First-principles data

B1 strontia, +2.25% uniaxial strain parallel to [001] | GGA-PBEsol | lowest optical phonon at the zone centre (negative if imaginary) 148.4 cm⁻¹